First-principles data

cubic NiMg3O4 [Pm-3m], Bi(Ni) defect, 1 in 8 by r²SCAN+rVV10 -> substitution energy 5.03 eV
PdAu [C2/m], Zn substituting for Au, 1 in 18 by DFT-HSE06 -> substitution energy -1.31 eV
orthorhombic VMgO3 [Cmcm], Al(Mg) defect, 1 in 6 by r²SCAN+D3(BJ)-ATM -> substitution energy 0.67 eV
orthorhombic Al8MoTaTi2 [Pmm2], Fe(Al) defect (site 3 of 8), 1 in 16 by BEEF-vdW (remark: doubtful: it includes the strain energy of another functional's geometry) -> substitution energy 0.12 eV
Ir3Ga2Al [P4/mmm], Sn substituting for Ga, 1 in 8 by BEEF-vdW -> substitution energy 1.18 eV
orthorhombic CuBa2O3 [Immm], Pd(Cu) defect, 1 in 5 by DFT (LDA) (remark: doubtful: it includes the strain energy of another functional's geometry) -> substitution energy -0.27 eV
Ba3SrAs [R-3m], La substituting for Ba, 1 in 21 by r²SCAN+SOC (remark: doubtful: it includes the strain energy of another functional's geometry) -> substitution energy 0.21 eV
NiAs-type MgTe [P63/mmc], Re substituting for Mg, 1 in 18 by MACE-MPA-0 (machine-learned potential) -> substitution energy 4.00 eV
Ga8P3As2Sb3 [P3m1], Si substituting for Ga (next to 1 P and 3 Sb), 1 in 24 by SevenNet-l3i5 (machine-learned potential) -> substitution energy 0.43 eV
AlB2-type YB2, Se(B) defect, 1 in 36 by DFT-HSE06 -> substitution energy -0.03 eV
monoclinic VNi2PO7 [Cm], Pd(Ni) defect, 1 in 6 by r²SCAN+rVV10 (remark: doubtful: it includes the strain energy of another functional's geometry) -> substitution energy 2.36 eV
tetragonal ZnNi6Mn [P4/mmm], In(Zn) defect, 1 in 4 by DFT-PBEsol -> substitution energy 0.45 eV